Computed values

1. Pb2TiVO6 in P4/mmm, As substituting for O (site 1 of 5), 8.33% As: LDA net spin moment of the cell 0.297 μB, largest spin moment on one atom 0.239 μB